Computed values

formula, symmetry, functional, result
C12H15Cl2NO2S, Cc, r2SCAN+rVV10, mean Bader charge (C) 0.04 e; mean Bader charge (H) 0.06 e; mean Bader charge (O) -1.39 e; mean Bader charge (N) -1.50 e; mean Bader charge (S) 3.29 e; mean Bader charge (Cl) -0.22 e
In7S10, R32, r2SCAN+rVV10, bulk modulus 21 GPa
LaBaS2F, P4/nmm, r2SCAN+rVV10, bulk over shear modulus 3.26; longitudinal sound speed 4.14 km/s; transverse sound speed 1.93 km/s; mean sound speed 2.18 km/s; Debye temperature 219 K; minimum lattice thermal conductivity 0.51 W/(m K)
Pu3O8, Cmc2_1, r2SCAN+U, energy above hull 186 meV/atom; density 8.47 g/cm³
Cu2SbF8, C2/m, r2SCAN+U, states at the Fermi level 0.16 per eV per atom
K4IBr2Cl, Imma, r2SCAN+rVV10, mean Bader charge (K) 0.84 e; mean Bader charge (I) -0.80 e; mean Bader charge (Br) -0.84 e; mean Bader charge (Cl) -0.87 e
LaHf2Zn9, R-3m, DFT-r2SCAN, plasma frequency 4.03 eV; rms Fermi velocity 4.64 ×10⁵ m/s; resistivity times mean free path 15.1 ×10⁻¹⁶ Ω m²; lowest plasma frequency 3.94 eV; highest plasma frequency 4.21 eV; resistivity times mean free path along best axis 14.4 ×10⁻¹⁶ Ω m²
SnScAgS3, Pnma, DFT-r2SCAN, mean Bader charge (Ag) 0.36 e; mean Bader charge (Sc) 1.87 e; mean Bader charge (Sn) 1.10 e; mean Bader charge (S) -1.11 e